First-principles data

Within HSE06 at r2SCAN's lattice, the (B_C + S_C) complex in 4H-SiC (4H polytype, charge 0, C1 but nearly Cs symmetry) is found to have a mean distance from B to 4 Si neighbours (for the defect's B) of 1.902 Å.